First-principles data

compound & case & theory & remark & ²⁷Al isotropic hyperfine coupling constant [MHz] & axial part b of the aluminum-27 hyperfine interaction (A∥ = A_iso + 2b) [MHz] \\
\hline
2H-AlN & Al-on-N antisite defect (AlN), charge +3, spin 1/2, about C1 symmetry, nucleus: Al with 4 N at 1.87 to 1.91 Å, 4.68 Å from the atom with the most spin & r2SCAN on HSE06 geometries & this charge is never the stable one; the isotropic part lacks core polarization & 25.4 & 2.04 \\